1. La3Mg2Zn (space group Cmmm): r2SCAN mean La Bader volume 30.4 Å3, mean Mg Bader volume 27.7 Å3, mean Zn Bader volume 30.9 Å3
2. Sr4CaMg2 (space group R-3m): r2SCAN Mg quadrupolar coupling magnitude 2.75 MHz, max. NQR freq. (Mg) 0.826 MHz
3. Rb2Ta3MoO12 (space group R-3m): r2SCAN formation energy from the elements -2.63 eV/atom
4. Ba2SrLaO4 (space group P2/m): r2SCAN g(EF) 0.23 per eV per atom
5. C14H10MnN6Ni (space group C2/m): r2SCAN+rVV10 electron effective mass m* 2.70 m0
6. Sr2Cu2TeSF2 (space group P4mm): r2SCAN computed SOC-corrected minimum direct gap 1.56 eV
7. TaVRh2 (space group P4/mmm): r2SCAN modulus of the V atomic spin moment with SO coupling 1.59 μB
8. CaCrAs2 (space group R-3m): r2SCAN real part of the dielectric constant at a wavelength of 633 nm 9.3, Im(ε) at 633 nm 9.6